Calculated properties

| compound | space group | system | functional | remark | result | observed |
|---|---|---|---|---|---|---|
| MnCo2Sn | Fm-3m | - | DFT-PBEsol | - | lattice constant a 5.901 Å; density 9.425 g/cm³; mean distance to the nearest neighbour 2.555 Å; mean distance from Sn to its 8 nearest neighbours 2.555 Å | a = 5.984 Å (L2_1 Heusler) |
| SiSO | I2_12_12_1 | - | RPA@r2SCAN | doubtful: the cell and its end members may not have kept one structure | energy of mixing from SiS2 and SiO2 in the I-42d structure 101.2 meV/atom | - |
| Ti5FeN6 | C2/m | - | hybrid DFT (HSE06) | not the ground state; doubtful: it includes the strain energy of another functional's geometry | energy of formation -1.56 eV/atom | - |
| Nb2IrCo3 | P63/mmc | (10-10) surface, 12.3 Å film | SG4 | - | work function 4.15 eV | - |
| PtNi4Cu4(100) surface | I4/mmm | 3.8 Å thick film | PBEsol+DMFT | - | largest lasting moment of a d shell in the paramagnet 0.649 μB; largest instantaneous moment of a d shell 1.025 μB; mass enhancement of the quasiparticles 3.798 | - |
| ordered Mg0.8Zn0.2Cu | P4/mmm | - | SevenNet-0 (machine-learned potential) | - | elastic constant C44 39.77 GPa; Poisson's ratio (Hill average) 0.369; longitudinal speed of sound in a polycrystal 4.508 km/s; transverse speed of sound in a polycrystal 2.054 km/s; elastic Debye temperature 279.4 K | - |
| Ca3Mg2Al | P4/mmm | - | DFT-PBEsol | - | density of states within about 0.2 eV of the Fermi level 0.693 states/eV per atom | - |
| InAl2AsSb2 | Cm | - | DFT-PBEsol | - | volume 28.8 Å³/atom | - |
| A15 Ta3Au | - | Co_Au, on 1 of 8 sublattice sites | DFT-PBEsol | - | substitution energy -0.11 eV | - |
| Au8Ag | - | (110) surface slab, thickness ≈ 12 Å, indexed as {100} in the underlying cubic cell, Pt substituted for the outermost Au | hybrid DFT (HSE06) | - | calculated band gap 0.00 eV | - |
| ordered CsCl0.25I0.75 | Cmmm | Cl_i×, 32-atom host supercell | DD-RSH-CAM | - | calculated gap between filled and empty levels 3.560 eV; net spin moment of the cell 1 μB; largest spin moment on one atom 0.445 μB | - |
| ordered CdSe0.5Te0.5(010) surface | Cm | 4.5 Å thick film | HISS | - | ionization energy 6.50 eV | - |
| Sc4RuCu2Ga | R-3m | - | BEEF-vdW | - | density of states within about 0.4 eV of the Fermi level 0.639 states/eV per atom | - |
| SnS2 | R-3m | Ta substituting for Sn (site 2 of 2), 1 in 12 | optB88-vdW | doubtful: the moment doesn't fit the electron count, so bands are partly filled on this k-mesh | net spin moment of the cell 0.547 μB; largest spin moment on one atom 0.186 μB | - |
| indium orthotantalate | I4_1md | Ta_In×, 24-atom host supercell | SCAN | doubtful: the moment doesn't fit the electron count, so bands are partly filled on this k-mesh | calculated widest gap near the Fermi level 2.562 eV; calculated gap between filled and empty levels 0.000 eV | - |
| AuInSn | C2/m | - | DFT-PBEsol | - | volume 24.1 Å³/atom | - |
| CdZnSeTe | R3m | neutral Cd interstitial, 28-atom cell | hybrid DFT (HSE06) | - | calculated widest gap near the Fermi level 1.242 eV; calculated gap between filled and empty levels 1.242 eV | - |
| ordered MoVS1.5Te2.5 | P3m1 | neutral vanadium on the tellurium site (site 5 of 5), 36-atom host supercell, chemical potentials taken from the elemental phases | SOGGA | doubtful: it includes the strain energy of another functional's geometry | defect formation energy 2.06 eV | - |
| Ag2Cu2O3 | C222 | - | DFT (r2SCAN) | - | net spin moment of the cell 7.957 μB; largest spin moment on one atom 0.644 μB | - |
| Ta2Ni3Ge | P6_3/mmc | - | hybrid DFT (HSE06) | - | density of states within about 0.4 eV of the Fermi level 0.901 states/eV per atom | - |
| rock-salt niobium(IV) carbide | Fm-3m | Y_Nb, on 1 of 27 sublattice sites | DFT-PBEsol | - | density of states within about 0.4 eV of the Fermi level 0.364 states/eV per atom | - |
| Ru3Ir8 | C2/m | - | DFT-PBEsol | - | density 20.08 g/cm³; mean distance to the nearest neighbour 2.680 Å; lattice constant a 8.526 Å; lattice constant b 3.812 Å; lattice constant c 9.710 Å; β of the conventional cell 105.3 ° | - |
| Hg2As3Br(100) surface | C2/c | 8.0 Å thick film | TASK | - | electron affinity 3.12 eV | - |
| Sc2Ge2Se5 | Cm | - | hybrid DFT (HSE06) | - | energy of formation -1.12 eV/atom | - |